Calculations on a (100)-oriented film of HfPd2Au6 (about 12 Å thick (on the ordered crystal's own axes)) with DFT-r2SCAN yield a WF of 4.62 eV.

With DFT-PBEsol, we obtain for the Mg2ZnN2(100) surface (space group I4/mmm, #139) (9.4 Å film) a WF of 3.64 eV.